First-principles data

HSE06 gives Mg2CuZnO4 [Pmm2] a calculated E_gap of 0.00 eV.